Simulation summary

Q: What does PET-MAD-S 1.6 (machine-learned potential) give for TaZrPt₂Te₈ [P2/m] (remark: doubtful: it relaxed to a cell whose proportions differ from the given one's by over 8%)?
A: The bulk modulus B_0 is 29 GPa.

Task: estimate the PET-OMAD-S (machine-learned potential) result for SiSn [R-3m].
Answer: bulk modulus B_0 57 GPa